{"compound": "AsI3", "space_group": "R-3", "system": "pressurized to 1 GPa", "method": "PBE0", "theoretical smallest direct gap [eV]": 3.303}
{"compound": "K2SeBr6", "space_group": "Fm-3m", "system": "uniaxial strain ε = +1% along [111]", "method": "DFT (r2SCAN)", "theoretical smallest direct gap [eV]": 2.233}